[r2SCAN+D3(BJ)] Cl1 Sb1 Se1 in Pm (remark: doubtful: it includes the strain energy of another functional's geometry): energy relative to the P21/m ordering = 139.7 meV atom⁻¹
[GGA-PBEsol] La4 Nb1 O10 Zr1 in Amm2: E_form = -3.3 eV/atom